Simulation summary

* PrTeCl [P4/nmm], (001) surface, ending in half a plane of Cl over Pr, from the bulk band edges: HSE (remark: 4f levels left out) ionization potential 6.11 eV
* Y4Hf3O12 [P-1], (112) surface, ending in O over O and 4 O, from the bulk band edges: r²SCAN electron affinity χ 1.60 eV
* (10-10)-oriented Ca3SeS2 surface [P-3m1, no. 164], top layer half a plane of CaSe, then CaS: r²SCAN out-of-plane displacement of outer calcium atoms (positive away from the slab centre) -0.28 Å, out-of-plane displacement of outer selenium atoms (positive away from the slab centre) 0.17 Å
* InAlSb2 [P-4m2], Sb on In's site: r2SCAN+rVV10 with HSE06 band edges (remark: further charges may be stable) number of unpaired spins in charge state +2 0.00, number of unpaired spins in charge state +1 1, number of unpaired spins in charge state 0 0.00
* Mg4Sb2O9 [P-3c1, no. 165], F atom occupying an O lattice site (F_O), 12g site at (0.03, 0.35, 0.91): r2SCAN with HSE06 band edges ZPL (h⁺ capture at q = 0) 3.84 eV, relaxation energy E_rel (hole capture, initial charge 0) 1.64 eV, mean phonon energy of the q → q + 1 hole-capture transition with q = 0 54 meV, lower bound on the HR factor for hole capture at charge 0 30.6, classical activation barrier to radiationless hole capture at a centre of charge 0 0.73 eV, luminescence peak if a centre of charge 0 captures a hole radiatively 2.19 eV
* (1 0 -1)-oriented KYGeS4 surface [P21, no. 4], top layer Y, then S: r2SCAN+rVV10 out-of-plane displacement of outer yttrium atoms (positive away from the slab centre) -0.46 Å
* orthorhombic Zr3N4, Al atom occupying a Zr lattice site (Al_Zr), on the 4c site with fractional coordinates (0.07, 0.25, 0.12): r2SCAN with HSE06 band edges charge-state transition level (+3/−1) referenced to the VBM 0.36 eV, charge-state transition level (+3/−1) under the CBM 1.62 eV
* As2Te0.333Se2.667 [C2/m], random alloy: r2SCAN+rVV10 alloy mixing energy E_mix 3.7 meV atom⁻¹, enthalpic interaction parameter 0.063 eV per shared site, calculated density 5.38 g/cc, relative excess volume V^E/V_Vegard 0.7 %